Simulation summary

According to r2SCAN meta-GGA, MoZnAl$_2$ in I4/mmm has a reflectance at a wavelength of 450 nm of 55 %, a reflectance at a wavelength of 550 nm of 51 %, a reflectance at a wavelength of 633 nm of 46 % and a reflectance at a wavelength of 650 nm of 46 %.

At the r²SCAN+rVV10 level, K$_3$Sc$_3$HfTe$_8$ in R$\bar{3}$m shows an average partial charge on potassium by Bader partitioning of 0.79 e, an average partial charge on scandium by Bader partitioning of 1.71 e, an average partial charge on hafnium by Bader partitioning of 1.90 e and an average partial charge on tellurium by Bader partitioning of -1.18 e.

At the r2SCAN meta-GGA level, Hf$_2$Zr$_6$Co$_3$Au in C222 shows a density of states at the Fermi energy including spin-orbit interaction of 1.02 per eV per atom.

According to r2SCAN meta-GGA, NaAgIrCl6 in P-31c has a saturation magnetisation μ_0M_s of 0.056 T and a spin polarization at the Fermi level of -97 %.